Formula & Symmetry & Method & Largest single-site spin moment (m$_{max}$) [μB] \\
\hline
HCrO$_{2}$ & Cc, no. 9 & MS-PBEl & 2.818 \\